Calculated properties

Crystal; Case; Theory; Remark; log10 γ (reaction probability per gas-phase collision with the surface, no blocking by the layer, 300 °C)
reaction Ir(EtCp)(chd)* → Ir(EtCp)* + chd* on Ir(211) precovered with 7.7 CO per nm²; 1.82 nm² cell, chd: 1,3-cyclohexadiene; harmonic transition-state theory on r²SCAN+rVV10//rev-vdW-DF2; "the same calculation in rev-vdW-DF2 missed its lab check on clean surfaces' barriers; the barrier may be far too high, as the path may not begin at the reactant's lowest pose; the saddle has no imaginary mode on a rigid slab; may be too fast, as any rise to the separated fragments isn't counted"; 0.0
the reaction CH3CH2I* → CH2CH2I* + H* on Mo(110) precovered with 2.9 (CH3)3CN per nm²; 1.75 nm² cell; harmonic transition-state theory on r²SCAN+rVV10//rev-vdW-DF2; "the same calculation in rev-vdW-DF2 missed its lab check on clean surfaces' barriers; the barrier may be too high, as the path starts above the reactants' lowest state; the path may rise further; any barrier to entering the layer is left out; only an estimate, as no saddle converged; further bonds break past the saddle"; -0.7
dissociation of adsorbed NH₃ into NH₂* and H* on Rh(211) bearing 1.7 hexafluoroacetylacetonate per nm²; 1.78 nm² cell, hfac: hexafluoroacetylacetonate; harmonic transition-state theory on RPBE//rev-vdW-DF2; "the layer has a lower arrangement that the search missed; the search may have missed a lower arrangement of the layer; any barrier to entering the layer is left out"; -4.2
surface reaction CH₃OH* → CH₂OH* + H* over Ru(0001) at a chd coverage of 1.9 per nm²; 1.59 nm² cell, chd: 1,3-cyclohexadiene; harmonic transition-state theory on optB88-vdW//rev-vdW-DF2; "the same calculation in rev-vdW-DF2 missed its lab check on clean surfaces' barriers; any barrier to entering the layer is left out"; -4.6